First-principles data

crystal; space group; case; functional; remark; result
monoclinic HfO2; -; pair made of Hf-site Ti and an interstitial H atom (Ti_Hf–H_i), net spin 0 μB at charge -1 and 1 μB at charge -2, in a metastable form at charge -2; HISS; "one charge is never the lowest (negative U); the pair isn't bound at some charges; one vibration describes it poorly; such barriers missed their lab check, and real ones can be far lower"; "classical thermal barrier for electron capture from the 1D configuration-coordinate model, starting charge state -1 0.13 eV; Marcus electron-capture barrier, q = -1 0.02 eV"
wurtzite GaN; P63mc; P on N's site next to interstitial F, net spin 0 μB at charge +3 and 1 μB at charge +2, in a metastable form at charge +2; r2SCAN; "it has rearranged away from the named sites; one charge is never the lowest (negative U); from an extrapolated curve; such barriers missed their lab check, and real ones can be far lower"; "classical thermal barrier for electron capture from the 1D configuration-coordinate model, starting charge state +3 0.03 eV; Marcus electron-capture barrier, q = +3 0.04 eV; Marcus-theory energy barrier to hole capture, initial charge +2 0.14 eV"